According to r²SCAN, tetragonal InAgCu$_{2}$Sn$_{8}$ in I4/mmm has a density of states within about 0.4 eV of the Fermi level of 0.401 states/eV per atom.